First-principles data

PtNiGeSi (P4mm), +4.5% biaxial strain in the (010) plane by DFT-PBE -> calculated band gap 0.0 eV
orthorhombic CsPbBr3 (Pnma), -2.4% biaxial strain in the (001) plane by PBE0 -> calculated band gap 4.5 eV
W3MoGe2Si6 (C2/m, #12), (100) in-plane biaxial strain of -2% by SCAN -> calculated band gap 0.0 eV
cubic perovskite caesium lead fluoride by HSE06@PBE -> calculated band gap 3.7 eV